First-principles data

- hydrogenation of the surface acac ligand to Hacac* by NH3*, leaving NH2*, on Pt(111), Hacac: acetylacetone (enol), acac: acetylacetonate: rev-vdW-DF2 (remark: not checked against measurements) ΔE_r (each adsorbed species calculated separately) 0.27 eV